First-principles data

monoclinic P21/c Hf0.5Zr0.5O2 with 6.25% cation-site Lu doping and 1.56% of O sites vacant for charge compensation, zero pressure, one Hf15Zr15Lu2O63 SQS
functional: r2SCAN+rVV10
mean Bader charge on Lu atoms: 2.20 e
mean Bader charge on Hf atoms: 2.72 e
mean Bader charge on Zr atoms: 2.68 e
mean Bader charge on O atoms: -1.35 e

non-polar Pbcn phase of Hf0.5Zr0.5O2 with 3.12% of the cations replaced by Lu and 3.12% by Ta, zero pressure, one Hf15Zr15LuTaO64 SQS
functional: r2SCAN+rVV10
mean Bader charge on Lu atoms: 2.23 e
mean Bader charge on Hf atoms: 2.74 e
mean Bader charge on Zr atoms: 2.70 e
mean Bader charge on Ta atoms: 3.05 e
mean Bader charge on O atoms: -1.36 e